DFT results

r²SCAN gives Cu2Ba2O3 in C2/m, no. 12 a shear modulus G of 18 GPa and a tensile modulus of 48 GPa.
r2SCAN+rVV10 gives HgCd4S5 in R3m a shear modulus G of 15 GPa and a tensile modulus of 43 GPa.
r²SCAN gives MgLi4Ge in P6/mmm, no. 191 a shear modulus G of 31 GPa and a tensile modulus of 70 GPa.
r²SCAN predicts that thallium indium disulfide in R-3m, no. 166 has a shear modulus G of 26 GPa and a tensile modulus of 66 GPa.
r²SCAN predicts that AlCoGe in Pnma, no. 62 has a shear modulus G of 76 GPa and a tensile modulus of 192 GPa.
r²SCAN gives IrTiO4 in Cmmm, no. 65 a shear modulus G of 105 GPa and a tensile modulus of 279 GPa.
r2SCAN+rVV10 gives InAsTe in Pnma, no. 62 a shear modulus G of 15 GPa and a tensile modulus of 38 GPa.
r²SCAN predicts that CrScGe2 in Pbam, no. 55 has a shear modulus G of 76 GPa and a tensile modulus of 181 GPa.
r2SCAN+rVV10 gives zinc-blende MgSe in F-43m a shear modulus G of 17 GPa and a tensile modulus of 46 GPa.
r2SCAN+rVV10 predicts that SiAsTe3 in R-3, no. 148 has a shear modulus G of 16 GPa and a tensile modulus of 41 GPa.
r²SCAN gives Ru2FeSn in Fm-3m a shear modulus G of 101 GPa and a tensile modulus of 263 GPa.
r²SCAN gives NbCuO3F in P-1, no. 2 a shear modulus G of 51 GPa and a tensile modulus of 133 GPa.
r²SCAN gives CdCu2GeTeS3 in Cm, no. 8 a shear modulus G of 27 GPa and a tensile modulus of 71 GPa.
r²SCAN predicts that TiYSi in F-43m, no. 216 has a shear modulus G of 34 GPa and a tensile modulus of 88 GPa.
r²SCAN predicts that sudburyite (palladium antimonide) in P6_3/mmc, no. 194 has a shear modulus G of 33 GPa and a tensile modulus of 91 GPa.
r²SCAN predicts that Ga3OsDy2 in P6_3/mmc, no. 194 has a shear modulus G of 69 GPa and a tensile modulus of 173 GPa.
r²SCAN gives Ta5Ge3 in I4/mcm, no. 140 a shear modulus G of 107 GPa and a tensile modulus of 275 GPa.
r²SCAN predicts that cubic barium fluoride has a shear modulus G of 26 GPa and a tensile modulus of 67 GPa. Experiment gives it a shear modulus of 25.1 GPa (fluorite) and a Young's modulus of 66.8 GPa (298 K, Hill average of single-crystal elastic constants).
r²SCAN gives Kurrol's salt (sodium metaphosphate) in P2_1/c, no. 14 a shear modulus G of 24 GPa and a tensile modulus of 60 GPa.
r²SCAN gives BaBAsO5 in P3121 a shear modulus G of 44 GPa and a tensile modulus of 113 GPa.
r²SCAN gives CdAgNaSe2 in P3m1, no. 156 a shear modulus G of 13 GPa and a tensile modulus of 34 GPa.
r²SCAN gives FeCo3Al2 in P-3m1 a shear modulus G of 117 GPa and a tensile modulus of 292 GPa.
PBEsol gives Al3Pt5 in Pbam, no. 55 a shear modulus G of 73 GPa and a tensile modulus of 196.4 GPa.
r²SCAN predicts that FeTaB in P-62m, no. 189 has a shear modulus G of 187 GPa and a tensile modulus of 454 GPa.
r²SCAN predicts that Th5PSe4 in I4/mmm, no. 139 has a shear modulus G of 35 GPa and a tensile modulus of 94 GPa.
r²SCAN gives RbZnSn3 in Cmcm a shear modulus G of 18 GPa and a tensile modulus of 46 GPa.
r2SCAN+U predicts that distorted infinite-layer FeCaO2 has a shear modulus G of 48 GPa and a tensile modulus of 126 GPa.
r²SCAN gives Ca3PI3 in I4_132, no. 214 a shear modulus G of 17 GPa and a tensile modulus of 42 GPa.
r2SCAN+rVV10 gives ThBaTe4 in C2/m, no. 12 a shear modulus G of 22.6 GPa and a tensile modulus of 57 GPa.
r²SCAN predicts that Bi2MnTi4 in I4/mcm, no. 140 has a shear modulus G of 54 GPa and a tensile modulus of 133 GPa.
r²SCAN gives Mn17Fe12 in I-43m a shear modulus G of 63 GPa and a tensile modulus of 155 GPa.
r²SCAN gives AlSr2O4 in I4/mmm, no. 139 a shear modulus G of 64 GPa and a tensile modulus of 164 GPa.